First-principles data

* amorphous oxide with a metal composition of In:Ga:Zn = 1:1:4, O atom (neighbours Ga at 1.90 Å (which has 3 O), In at 2.10 Å (4 O), In at 2.20 Å (6 O), Zn at 2.24 Å (4 O); 2.75 Å from the defect) at an O vacancy (charge +1; the missing O was bonded to 1 In, 1 Ga and 1 Zn; nearest metals Ga at 1.7 Å, In at 2.1 Å, Zn at 2.4 Å, In at 3.5 Å and In at 3.5 Å): HSE06 on r²SCAN geometries (remark: a learned potential made the glass; it may ionize in a larger cell; this form is never the stable one in HSE06) local s spin magnetization inside the PAW sphere 0.006 electrons, p component of the local spin magnetization in the PAW sphere 0.035 electrons
* amorphous oxide with a metal composition of In:Ga:Zn = 4:1:1, In atom (neighbours O at 2.03, 2.08, 2.08 and 2.08 Å; nearest metal Zn at 3.02 Å; 2.51 Å from the defect) at an O vacancy holding one H (charge 0; as H on metal; the missing O was bonded to 3 In and 1 Ga; nearest metals In at 1.8 Å, In at 1.9 Å, In at 2.5 Å, In at 3.3 Å and In at 3.4 Å): HSE06 on r²SCAN geometries (remark: a learned potential made the glass; it may ionize in a larger cell; this form is never the stable one in HSE06) local s spin magnetization inside the PAW sphere 0.002 electrons, p component of the local spin magnetization in the PAW sphere -0.001 electrons, local d spin magnetization in the PAW sphere 0.000 electrons
* amorphous In-Zn-O with In:Zn = 1:3, In atom (neighbours O at 2.09, 2.13, 2.14, 2.16 and 2.17 Å; nearest metal Zn at 3.05 Å; 5.27 Å from the defect) at an O vacancy (charge +1; the missing O was bonded to 2 In and 2 Zn; nearest metals In at 1.8 Å, Zn at 2.3 Å, In at 2.6 Å, Zn at 3.2 Å and Zn at 3.3 Å): HSE06 on r²SCAN geometries (remark: a learned potential made the glass; it may ionize in a larger cell; this form is never the stable one in HSE06) local s spin magnetization inside the PAW sphere 0.003 electrons, p component of the local spin magnetization in the PAW sphere 0.002 electrons, local d spin magnetization in the PAW sphere 0.000 electrons
* amorphous In-Ga-O with In:Ga = 1:5, In atom (neighbours O at 2.06, 2.08, 2.10 and 2.27 Å; nearest metal Ga at 3.02 Å; 1.94 Å from the defect) at an O vacancy (charge +1; the missing O was bonded to 1 In and 2 Ga; nearest metals Ga at 1.7 Å, In at 1.9 Å, Ga at 2.3 Å, Ga at 3.2 Å and Ga at 3.4 Å): r2SCAN (remark: a learned potential made the glass; this form is never the stable one in HSE06) local s spin magnetization inside the PAW sphere 0.039 electrons, p component of the local spin magnetization in the PAW sphere 0.035 electrons, local d spin magnetization in the PAW sphere 0.018 electrons
* amorphous Ga-Zn-O with Ga:Zn = 1:2, O atom (neighbours Zn at 1.89 Å (which has 4 O), Zn at 1.98 Å (4 O), Ga at 2.01 Å (4 O), Zn at 2.12 Å (4 O); 2.99 Å from the defect) at an O vacancy (charge +1; the missing O was bonded to 1 Ga and 3 Zn; nearest metals Ga at 2.0 Å, Zn at 2.1 Å, Zn at 2.3 Å, Zn at 2.4 Å and Zn at 3.5 Å): r2SCAN (remark: a learned potential made the glass; this form is never the stable one in HSE06) local s spin magnetization inside the PAW sphere 0.007 electrons, p component of the local spin magnetization in the PAW sphere 0.036 electrons
* amorphous oxide with a metal composition of In:Ga:Zn = 3:1:2, O atom (neighbours Zn at 1.97 Å (which has 3 O), Zn at 1.99 Å (4 O), In at 2.18 Å (6 O), In at 2.26 Å (6 O); 3.05 Å from the defect) at an O vacancy (charge +1; the missing O was bonded to 3 In and 1 Zn; nearest metals Zn at 1.7 Å, In at 2.1 Å, In at 2.4 Å, In at 2.7 Å and In at 3.4 Å): HSE06 on r²SCAN geometries (remark: a learned potential made the glass; it may ionize in a larger cell; this form is never the stable one in HSE06) local s spin magnetization inside the PAW sphere 0.007 electrons, p component of the local spin magnetization in the PAW sphere 0.045 electrons
* amorphous InGaZnO4, In atom (neighbours O at 2.09, 2.11, 2.14, 2.17 and 2.21 Å; nearest metal Zn at 3.12 Å; 5.17 Å from the defect) at an O vacancy (charge +1; the missing O was bonded to 1 In, 1 Ga and 1 Zn; nearest metals In at 1.9 Å, Zn at 2.1 Å, Ga at 2.3 Å, In at 3.0 Å and In at 3.4 Å): HSE06 on r²SCAN geometries (remark: a learned potential made the glass; it may ionize in a larger cell; this form is never the stable one in HSE06) local s spin magnetization inside the PAW sphere 0.004 electrons, p component of the local spin magnetization in the PAW sphere 0.001 electrons, local d spin magnetization in the PAW sphere 0.001 electrons
* amorphous Ga-Zn oxide (Ga:Zn = 2:1), Ga atom (neighbours O at 1.82, 1.84 and 1.86 Å; nearest metal Ga at 2.91 Å; 1.68 Å from the defect) with the most spin in its sphere at an O vacancy (charge +1; the missing O was bonded to 2 Ga and 1 Zn; nearest metals Ga at 1.7 Å, Ga at 1.8 Å, Zn at 2.2 Å, Zn at 3.0 Å and Ga at 3.0 Å): LAK on r²SCAN geometries (remark: a learned potential made the glass; this form is never the stable one in HSE06) local s spin magnetization inside the PAW sphere 0.078 electrons, p component of the local spin magnetization in the PAW sphere 0.096 electrons, local d spin magnetization in the PAW sphere 0.008 electrons
* amorphous In-Ga-O with In:Ga = 3:1, In atom (neighbours O at 2.15, 2.22, 2.25, 2.26, 2.28 and 2.31 Å; nearest metal In at 3.31 Å; 4.7 Å from the defect) at an O vacancy (charge +1; the missing O was bonded to 3 In and 1 Ga; nearest metals Ga at 1.9 Å, In at 2.1 Å, In at 2.4 Å, In at 2.5 Å and In at 3.7 Å): HSE06 on r²SCAN geometries (remark: a learned potential made the glass; this form is never the stable one in HSE06) local s spin magnetization inside the PAW sphere 0.004 electrons, p component of the local spin magnetization in the PAW sphere 0.003 electrons, local d spin magnetization in the PAW sphere 0.002 electrons
* amorphous In-Zn-O with In:Zn = 1:1, O atom (neighbours Zn at 1.97 Å (which has 4 O), Zn at 2.04 Å (4 O), Zn at 2.07 Å (4 O), In at 2.12 Å (4 O); 3.04 Å from the defect) at an O vacancy (charge +1; the missing O was bonded to 4 In; nearest metals In at 2.1 Å, In at 2.3 Å, In at 2.4 Å, In at 2.4 Å and Zn at 3.3 Å): r2SCAN (remark: a learned potential made the glass; it may ionize in a larger cell; this form is never the stable one in HSE06) local s spin magnetization inside the PAW sphere 0.006 electrons, p component of the local spin magnetization in the PAW sphere 0.046 electrons
* amorphous oxide with a metal composition of In:Ga:Zn = 1:3:6, Zn atom (neighbours O at 1.93, 1.94, 2.00 and 2.01 Å; nearest metal Zn at 2.95 Å; 4.66 Å from the defect) at an O vacancy (charge +1; the missing O was bonded to 1 Ga and 3 Zn; nearest metals Zn at 1.7 Å, Zn at 2.0 Å, Zn at 2.6 Å, Ga at 2.7 Å and Ga at 3.4 Å): LAK on r²SCAN geometries (remark: a learned potential made the glass; this form is never the stable one in HSE06) local s spin magnetization inside the PAW sphere 0.002 electrons, p component of the local spin magnetization in the PAW sphere 0.002 electrons, local d spin magnetization in the PAW sphere 0.001 electrons
* amorphous In-Ga-Zn oxide (In:Ga:Zn = 1:3:2), Ga atom (neighbours O at 1.83, 1.88, 1.95 and 2.07 Å; nearest metal Ga at 2.99 Å; 1.67 Å from the defect) at an O vacancy (charge +1; the missing O was bonded to 3 Ga; nearest metals Ga at 1.7 Å, Ga at 1.7 Å, Zn at 3.1 Å, Ga at 3.3 Å and Zn at 3.3 Å): r2SCAN (remark: a learned potential made the glass; this form is never the stable one in HSE06) local s spin magnetization inside the PAW sphere 0.015 electrons, p component of the local spin magnetization in the PAW sphere 0.027 electrons, local d spin magnetization in the PAW sphere 0.013 electrons
* amorphous In-Ga-Zn oxide (In:Ga:Zn = 1:1:2), H atom (neighbours Ga at 1.61 Å (which has 3 O), Ga at 1.79 Å (4 O); nearest O at 2.48 and 2.49 Å) at an O vacancy holding one H (charge 0; as H on metal; the missing O was bonded to 2 Ga and 1 Zn; nearest metals In at 1.9 Å, Zn at 2.2 Å, Ga at 2.7 Å, In at 3.0 Å and Ga at 3.1 Å): LAK on r²SCAN geometries (remark: a learned potential made the glass; it may ionize in a larger cell; this form is never the stable one in HSE06) local s spin magnetization inside the PAW sphere 0.001 electrons
* amorphous oxide with a metal composition of In:Ga:Zn = 4:2:3, H atom (neighbours In at 2.01 Å (which has 5 O), In at 2.18 Å (5 O); nearest O at 1.86 and 2.15 Å) with the most spin in its sphere at interstitial H (charge 0; as H on metal; nearest metals In at 2.0 Å, In at 2.2 Å, Ga at 2.3 Å, In at 2.5 Å and In at 3.3 Å): r2SCAN (remark: a learned potential made the glass; this form is never the stable one in HSE06) local s spin magnetization inside the PAW sphere 0.239 electrons
* amorphous oxide with a metal composition of In:Ga:Zn = 3:1:1, O atom (neighbours In at 2.11 Å (which has 6 O), In at 2.13 Å (4 O), In at 2.26 Å (5 O); 2.68 Å from the defect) at an O vacancy (charge +1; the missing O was bonded to 3 In; nearest metals In at 2.1 Å, In at 2.1 Å, In at 2.1 Å, Ga at 3.5 Å and In at 3.8 Å): HSE06 on r²SCAN geometries (remark: a learned potential made the glass; this form is never the stable one in HSE06) local s spin magnetization inside the PAW sphere 0.009 electrons, p component of the local spin magnetization in the PAW sphere 0.068 electrons
* amorphous In-Ga-Zn oxide (In:Ga:Zn = 5:1:3), In atom (neighbours O at 2.07, 2.10, 2.15, 2.16 and 2.17 Å; nearest metal Zn at 2.97 Å; 5.2 Å from the defect) at an O vacancy (charge +1; the missing O was bonded to 2 In and 2 Zn; nearest metals Zn at 2.0 Å, Zn at 2.0 Å, In at 2.5 Å, In at 2.7 Å and Zn at 2.8 Å): HSE06 on r²SCAN geometries (remark: a learned potential made the glass; it may ionize in a larger cell; this form is never the stable one in HSE06) local s spin magnetization inside the PAW sphere 0.003 electrons, p component of the local spin magnetization in the PAW sphere 0.002 electrons, local d spin magnetization in the PAW sphere 0.000 electrons